DFT results

DD-RSH-CAM run on rhombohedral LaAlO₃, phosphorus-on-lanthanum substitution (remark: a further charge may be stable) finished: maximum stable charge state = 2 e, minimum stable charge state = 0.00 e
r2SCAN+rVV10 run on amorphous Nb2O5, reaction Nb-O + NH3 → Nb-NH2 + H-O of one molecule with one Nb-O bond, at one 3.39 Å bond picked for a low transition state, with the attacked Nb bonded to 5 O, and the leaving O to 2 Nb at angles of 113° and 134° to the bond (remark: barely checked against measurements; a learned potential made the glass; other bonds change too; probably about 0.2 eV too low, to judge by coupled cluster on molecules; the search is unsure in glasses with a metal; includes the molecule's move from another atom, where it may react more easily; the attacked bond doesn't fully break) finished: activation energy relative to the molecule's lowest-energy state next to the bond = 0.98 eV